{"compound": "cubic AlTaOs2", "space_group": "Fm-3m, no. 225", "method": "r²SCAN", "density [g/cm³]": 16.49, "energy above competing phases [meV/atom]": -185, "cohesive energy [eV/atom]": 7.60, "states at Fermi level [per eV per atom]": 0.03}
{"compound": "monoclinic Na5N3Cl4", "space_group": "C2/m, no. 12", "system": "start: r²SCAN", "method": "G₀W₀@r²SCAN", "least direct gap by G0W0 from r2SCAN [eV]": 7.83, "excess of the least direct gap over the band gap by G0W0 from r2SCAN [eV]": 0.46}